Simulation summary

We ran PBE+U on MnIn2CoO6 (space group P21/c) and found that its formation energy is -1.77 eV atom⁻¹.
When a sheet of PbTiCl3I3 (+0.8% biaxial strain in its plane) is calculated with DFT-PBEsol, the electron affinity is 5.08 eV.